Within r2SCAN+SOC, ScAuGa [P6$_{3}$/mmc] is found to have a calculated VBM–CBM gap of 0.0 eV.
HfAg$_{3}$S$_{4}$ [P$\bar{4}$3m] was studied in OFR2, where its electronic DOS in a window of about ±0.4 eV centered on the Fermi energy equals 0.703 states/eV per atom.
The (11-20) surface of Sc4IrCu2In [R-3m] (4.6 Å film) was studied in PET-OMat-S (machine-learned potential), where its γ$_{surf}$ equals 1.1 J m-2.
the Ga$_{2}$Ge$_{2}$O$_{7}$ (010) surface [P2$_{1}$/c] (14.6 Å film) was studied in vdW-DF3-opt1, where its calculated VBM–CBM gap equals 2.0 eV.
Within HISS, the (110) surface of HfZr2Cu [P4/mmm] (4.4 Å film) is found to have a calculated VBM–CBM gap of 0.0 eV.
Within r2SCAN+SOC, Ca$_{2}$Pd$_{4}$InSn [P$\bar{3}$m1] is found to have an electronic DOS in a window of about ±0.2 eV centered on the Fermi energy of 0.451 states/eV per atom.
Within rVV10, neutral antisite S on the W sublattice in WSnS$_{4}$ [P$\bar{3}$m1] (48-atom cell, from the pure elements) (remark: doubtful) is found to have an energy of formation of 4.8 eV.
Within rev-vdW-DF2, Sn$_{5}$Pb$_{3}$Se$_{8}$ [Cm] is found to have an E$_{f}$ of -0.5 eV/atom.
Within GGA-PBEsol, VPd$_{3}$Cu$_{2}$ [P4/mmm] is found to have an E$_{f}$ of -0.2 eV/atom.
Substitutional Mo on the Nb site in TaNb$_{2}$C$_{2}$ [R$\bar{3}$m] (1 in 14) was studied in GGA-PBEsol, where its energy of substitution equals 0.8 eV.
Pd$_{6}$CuIn$_{5}$ [C2/m] was studied in BEEF-vdW, where its electronic DOS in a window of about ±0.4 eV centered on the Fermi energy equals 0.374 states/eV per atom.
Within vdW-DF3-opt2, the (010) surface of SiC [Amm2] (12.6 Å film) (remark: doubtful: it includes the strain energy of another functional's geometry) is found to have a γ$_{surf}$ of 2.5 J m-2. Measurements on SiC (hexagonal, P63mc) find a mean surface energy of 3 J/m².
Neutral antisite Cu on the Yb sublattice in YbCu$_{2}$ [P6$_{3}$/mmc] (36-atom cell, Yb-rich) was studied in r²SCAN, where its energy of formation equals 1.2 eV.
In6Al3GaP4As6 [Pm] was studied in GGA-PBEsol, where its atomic volume equals 25 Å3/atom.
Within r²SCAN, the (100) surface of HfCu4Zn4 [I4/mmm] (8.4 Å film) (remark: doubtful) is found to have an electronic DOS in a window of about ±0.2 eV centered on the Fermi energy of 0.302 states/eV per atom.
RuRh$_{2}$Co$_{2}$Al$_{5}$ [Cm] was studied in GGA-PBEsol, where its E$_{f}$ equals -0.8 eV/atom.
Within GGA-PBEsol, the (10-10) surface of Hf2VC3 [P-3m1] (8.2 Å film) is found to have an electronic DOS in a window of about ±0.2 eV centered on the Fermi energy of 0.481 states/eV per atom.
Substitutional Sn on the Si site in Y$_{2}$Fe$_{2}$CSi$_{2}$ [C2/m] (1 in 8) was studied in HSE, where its electronic DOS in a window of about ±0.4 eV centered on the Fermi energy equals 0.314 states/eV per atom.
the Fe$_{6}$SiGe$_{2}$ (10$\bar{1}$0) surface [P$\bar{6}$2m] (11.2 Å film) was studied in GGA-PBEsol, where its electronic DOS in a window of about ±0.2 eV centered on the Fermi energy equals 0.765 states/eV per atom, its degree of spin polarisation around E$_{F}$ equals -58.74 % and its highest spin moment of any atom equals 2.502 Bohr magnetons.
A thin (101)-oriented layer of LaSc$_{5}$Zn$_{4}$ (about 10 Å thick (on the ordered crystal's own axes)) was studied in GGA-PBEsol, where its calculated VBM–CBM gap equals 0.0 eV.
Ca substituting for Sr (site 2 of 2) in BaSr2Cu [R3m] (1 in 14) was studied in r²SCAN, where its energy of substitution equals 0.0 eV.
Substitutional In on the Tl site in PdAgTl$_{2}$Cl$_{6}$ [I4/m] (1 in 6) was studied in r²SCAN, where its lattice parameter a equals 7.052 angstrom, its lattice constant c equals 10.05 angstrom, its doped-site bond distance d$_{avg}$, averaged over the 12 nearest neighbours equals 3.536 angstrom and its relative change in volume per atom equals -0.169 %.
Within GGA-PBEsol, ZnSnCSe [I2$_{1}$2$_{1}$2$_{1}$] is found to have an electronic DOS in a window of about ±0.4 eV centered on the Fermi energy of 0.063 states/eV per atom.
Within HSE, the TiNb$_{3}$ (110) surface [Fm$\bar{3}$m] (18.4 Å film) (remark: doubtful) is found to have an electronic DOS in a window of about ±0.2 eV centered on the Fermi energy of 1.290 states/eV per atom.
Within HSE, the (100) surface of AgGaS2 [Pmn21] (7.8 Å film) is found to have an ionization potential of 6.4 eV.
Within optB88-vdW, substitutional K on the Sr site in SrMg$_{4}$Ge$_{3}$ [P4/mmm] (1 in 4) (remark: doubtful: it includes the strain energy of another functional's geometry) is found to have an energy of substitution of 0.9 eV.
CsNiC$_{3}$N$_{3}$S$_{3}$ [P2$_{1}$/c] was studied in PBEsol+U, where its highest spin moment of any atom equals 1.628 Bohr magnetons.
The (110) surface of Ir3Co4Pt [P4mm] (5.6 Å film) was studied in HSE, where its electronic DOS in a window of about ±0.2 eV centered on the Fermi energy equals 0.458 states/eV per atom, its degree of spin polarisation around E$_{F}$ equals -31.66 % and its highest spin moment of any atom equals 2.443 Bohr magnetons.
Within DFT-LDA, the LaNiGe$_{2}$ (001) surface [Cmcm] (8.4 Å film) is found to have a work function of 4.1 eV.
Substitutional Sr on the La site (site 1 of 2) in La$_{6}$PtSe$_{5}$ [C2/m] (1 in 18) was studied in r2SCAN+SOC (remark: doubtful: it includes the strain energy of another functional's geometry), where its energy of substitution equals 0.3 eV.
Within GGA-PBEsol, a neutral Sc vacancy defect (3-fold site) in Sc$_{5}$Ni$_{2}$Sn [Fmmm] (32-atom cell, from the pure elements) is found to have an energy of formation of 2.2 eV.
Substitutional Cd on the Cu site in Rb$_{2}$Cu$_{2}$TiS$_{4}$ [P4$_{2}$/mcm] (1 in 8) was studied in r2SCAN+rVV10, where its M$_{tot}$ per cell equals 1 Bohr magnetons and its highest spin moment of any atom equals 0.348 Bohr magnetons.